r2SCAN gives the (10-10) surface of Zr3IrNi2Zn3 [P-62m] (12.2 Å film) a calculated bandgap of 0.00 eV.
HSE06 predicts that a (112̄0) slab of trigonal NaMgCuF₆ [P312, #149] (thickness t = 5.1 Å) (remark: doubtful: the run may have ended in a false, metastable or unconverged electronic or spin state) has a calculated bandgap of 2.51 eV.